{"compound": "BiSbTe3", "system": "neutral Sb monovacancy in a sheet, 20-atom cell", "method": "DFT-LDA", "remark": "doubtful: the cell, or its vacuum, may be too small for this result", "net spin magnetization integrated over the cell [μ_B]": 0.023, "maximum local spin moment [μ_B]": 0.004}